ordered Mg0.25Cd0.375Hg0.375S (space group No. 16) | DFT-PBE | mean electron mass: 0.12 electron masses
TiTaCo2Si2 (space group P21/m) | DFT-PBE | volume: 13 Å³ per atom
spinel magnesium gallate (space group No. 227) | DFT-PBEsol | static permittivity: 10 [measured: static permittivity 9.3 (spinel, maximum value among ceramics)]
Ni4SiTi3 (space group No. 6) | DFT-PBEsol | volume: 13 Å³ per atom
Hf3TeSSe4 (space group No. 8) | DFT-PBEsol | mean distance from the Hf site to its 6 nearest neighbours: 2.673 Å
Hf4C3N (space group R-3m), -0.5% biaxial strain in the (0001) plane | DFT-r2SCAN | density of states within about 0.2 eV of the Fermi level: 0.143 states/eV per atom
half-Heusler lithium zinc arsenide | SevenNet-l3i5 (machine-learned potential) | longitudinal speed of sound in a polycrystal: 4.526 km/s | transverse speed of sound in a polycrystal: 2.588 km/s | elastic Debye temperature: 327.8 K
PdNi3Si4 (space group No. 6) | DFT-PBEsol | density of states within about 0.2 eV of the Fermi level: 0.290 states/eV per atom
SbI3, sheet | DFT-PBEsol | electron affinity: 3.9 eV
Hf2TiO6 (space group No. 71) | DFT-PBE | volume: 10 Å³ per atom
YLaSiGeO7 (space group No. 1), (010) biaxial strain, ε = +3.6% | DFT-PBEsol | mean electron mass: 0.50 electron masses
Nb2Si3C3Sn2 (space group No. 156) | rev-vdW-DF2 | volume: 15 Å³ per atom
Ca2FePO6 (space group No. 36) | DFT-r2SCAN | net moment: 0.0 μB per atom
CaZr4O8 (space group No. 166), lattice fixed to that of CaTi4O8 | DFT-PBEsol | density of states within about 0.4 eV of the Fermi level: 0.264 states/eV per atom
HfSnPtSe6 (space group No. 156), +2% [1-100] uniaxial strain, lateral dimensions fixed | PBE+D3(BJ) | energy relative to the unstrained cell: 3.420 meV/atom | uniaxial stress, positive in tension: 2.391 GPa
HfTi6C7 (space group No. 166), (0001) biaxial strain, ε = -4.5% | GFN1-xTB (tight binding) | energy relative to the unstrained cell: 69.54 meV/atom | mean in-plane stress, positive in tension: -26.50 GPa
La2FeSnO6 (space group Fm-3m), at 10 GPa | PBEsol+U | net moment: 0.4 μB per atom
RuCS (space group Pmn21) | PET-MAD-S 1.6 (machine-learned potential) | volume: 12 Å³ per atom
NbRu2IrO8 (space group Imm2) | MACE-MPA-0 (machine-learned potential) | volume: 11 Å³ per atom
tin carbide (space group No. 186), P63mc (form 2) before relaxation | DFT-r2SCAN | calculated band gap: 1.0 eV
KYS2 (space group R-3m) | DFT-PBE | density: 3.047 g/cm³ | mean distance to the nearest neighbour: 2.880 Å | lattice constant a: 4.051 Å | lattice constant c: 22.10 Å | mean distance from the Y site to its 6 nearest neighbours: 2.770 Å [measured: a = 4.022 Å (α-NaFeO2 type, X-ray diffraction)]
ordered TiSe0.5S0.5 (space group No. 44), +1.5% biaxial strain in (100), no Poisson relaxation | GFN1-xTB (tight binding) | density of states within about 0.2 eV of the Fermi level: 2.957 states/eV per atom | mean Fermi velocity: 0.503 10⁵ m/s | energy relative to the unstrained cell: 6.797 meV/atom | mean in-plane stress, positive in tension: 3.046 GPa
MgCdHgSe3 (space group No. 156) | PBEsol+D3(BJ) | hole mass (harmonic mean over directions): 0.140 m_e
W2Ru3 (space group Fmmm), on the lattice of W2Mo3 | DFT-PBEsol | mean distance to the nearest neighbour: 2.697 Å | mean distance from the Ru site to its 8 nearest neighbours: 2.708 Å